Q: What does HSE06 at r²SCAN's lattice give for phosphorus on the oxygen site in m-HfO2 (charge +1, at a 3-fold site of O, C1 symmetry, atom: the defect's P, with 1 O and 3 Hf as neighbours)?
A: The Einstein frequency along the stiffest axis (all other atoms fixed) is 491 1/cm.

Q: What does RPBE at r²SCAN's lattice give for silicon on the aluminum site neighboring a missing aluminum atom in corundum (Al2O3) (charge -2, C3 symmetry, atom: the defect's Si, with 6 O as neighbours)?
A: The Einstein frequency along the stiffest axis (all other atoms fixed) is 525 1/cm.

Task: estimate the r²SCAN result for boron at a substitutional site neighboring lithium in an interstitial position in Si (charge 0, C3v symmetry, atom: the defect's B, with 4 Si and 1 Li as neighbours).
Answer: Einstein frequency along the stiffest axis (all other atoms fixed) 603 1/cm, single-atom vibrational frequency along the axis of intermediate stiffness with all other atoms frozen 515 1/cm and lowest vibrational wavenumber from the single-atom partial Hessian (all other atoms frozen) 514 1/cm

Q: What does r²SCAN give for chlorine on the carbon site neighboring hydrogen in an interstitial position in 4H-SiC (4H polytype, charge 0, Cs symmetry, atom: the defect's H, with 1 Si as neighbours)?
A: The Einstein frequency along the stiffest axis (all other atoms fixed) is 2212 1/cm, the single-atom vibrational frequency along the axis of intermediate stiffness with all other atoms frozen is 1384 1/cm and the lowest vibrational wavenumber from the single-atom partial Hessian (all other atoms frozen) is 1378 1/cm.

Q: What does r²SCAN give for niobium on the zirconium site neighboring hydrogen in an interstitial position in monoclinic ZrO2 (charge 0, C1 symmetry, atom: the defect's H, with 1 Nb, 2 O and 1 Zr as neighbours)?
A: The Einstein frequency along the stiffest axis (all other atoms fixed) is 1889 1/cm, the single-atom vibrational frequency along the axis of intermediate stiffness with all other atoms frozen is 1191 1/cm and the lowest vibrational wavenumber from the single-atom partial Hessian (all other atoms frozen) is 948 1/cm.

Task: estimate the r²SCAN result for C on O's site next to S on O's site in alpha-quartz SiO2 (P3221) (charge 0, C1 symmetry, atom: the defect's C, with 1 S and 2 Si as neighbours).
Answer: Einstein frequency along the stiffest axis (all other atoms fixed) 1003 1/cm, single-atom vibrational frequency along the axis of intermediate stiffness with all other atoms frozen 755 1/cm and lowest vibrational wavenumber from the single-atom partial Hessian (all other atoms frozen) 358 1/cm

Task: estimate the RPBE at r²SCAN's lattice result for germanium on the silicon site neighboring oxygen on the nitrogen site in β-Si3N4 (P6_3/m, #176) (charge -1, Cs symmetry, atom: the defect's O, with 2 Si as neighbours).
Answer: Einstein frequency along the stiffest axis (all other atoms fixed) 872 1/cm

Task: estimate the r²SCAN result for nitrogen on the oxygen site neighboring nitrogen on the oxygen site in InGaZnO4 (P2/m, #10) (Ga and Zn ordered in rows, charge +1, Ci but nearly C2h symmetry, atom: one of the defect's two N, with 1 N, 1 Ga and 2 Zn as neighbours) (remark: the defect has a further local mode, which wasn't calculated).
Answer: Einstein frequency along the stiffest axis (all other atoms fixed) 789 1/cm, single-atom vibrational frequency along the axis of intermediate stiffness with all other atoms frozen 636 1/cm and lowest vibrational wavenumber from the single-atom partial Hessian (all other atoms frozen) 352 1/cm

Q: What does HSE06 at r²SCAN's lattice give for an oxygen-on-nitrogen antisite in sinoite (Si2N2O) (charge -1, C1 symmetry, atom: the defect's O, with 2 Si as neighbours)?
A: The Einstein frequency along the stiffest axis (all other atoms fixed) is 973 1/cm.

Task: estimate the r²SCAN result for tin on the gallium site neighboring hydrogen in an interstitial position in GaAs (charge 0, C3v symmetry, atom: the defect's H, with 1 Sn as neighbours).
Answer: Einstein frequency along the stiffest axis (all other atoms fixed) 1448 1/cm, single-atom vibrational frequency along the axis of intermediate stiffness with all other atoms frozen 726 1/cm and lowest vibrational wavenumber from the single-atom partial Hessian (all other atoms frozen) 725 1/cm

Q: What does r²SCAN give for Mg on Ga's site next to interstitial H in β-Ga2O3 (C2/m) (charge 0, at a 6-fold site of Ga, C1 symmetry, atom: the defect's H, with 1 O as neighbours)?
A: The Einstein frequency along the stiffest axis (all other atoms fixed) is 3359 1/cm, the single-atom vibrational frequency along the axis of intermediate stiffness with all other atoms frozen is 1118 1/cm and the lowest vibrational wavenumber from the single-atom partial Hessian (all other atoms frozen) is 627 1/cm.

Q: What does RPBE at r²SCAN's lattice give for fluorine on the nitrogen site neighboring a missing gallium atom in GaN (charge -1, Cs symmetry, atom: the defect's F, with 3 Ga as neighbours)?
A: The Einstein wavenumber ν̃_E in the stiffest direction with the remaining atoms held fixed (supercell of 72 sites, one k-point) is 305 1/cm.

Task: estimate the r²SCAN result for aluminum on the zinc site in ZnSe (charge +1, Td symmetry, atom: the defect's Al, with 4 Se as neighbours).
Answer: Einstein frequency along the stiffest axis (all other atoms fixed) 323 1/cm, single-atom vibrational frequency along the axis of intermediate stiffness with all other atoms frozen 323 1/cm and lowest vibrational wavenumber from the single-atom partial Hessian (all other atoms frozen) 323 1/cm

Task: estimate the HSE06 at r²SCAN's lattice result for silicon on the aluminum site neighboring strontium on the lanthanum site in rhombohedral LaAlO3 (charge 0, C1 symmetry, atom: the defect's Si, with 6 O as neighbours).
Answer: Einstein frequency along the stiffest axis (all other atoms fixed) 495 1/cm

Task: estimate the r²SCAN result for carbon on the oxygen site neighboring nitrogen on the oxygen site in bixbyite In2O3 (charge +3, C1 symmetry, atom: the defect's C, with 1 N, 2 O and 1 In as neighbours).
Answer: Einstein frequency along the stiffest axis (all other atoms fixed) 1287 1/cm, single-atom vibrational frequency along the axis of intermediate stiffness with all other atoms frozen 1039 1/cm and lowest vibrational wavenumber from the single-atom partial Hessian (all other atoms frozen) 714 1/cm

Task: estimate the r²SCAN result for a missing titanium atom neighboring hydrogen in an interstitial position in anatase TiO2 (I4_1/amd, #141) (charge -3, C1 symmetry, atom: the defect's H, with 1 O as neighbours).
Answer: Einstein frequency along the stiffest axis (all other atoms fixed) 3164 1/cm, single-atom vibrational frequency along the axis of intermediate stiffness with all other atoms frozen 945 1/cm and lowest vibrational wavenumber from the single-atom partial Hessian (all other atoms frozen) 608 1/cm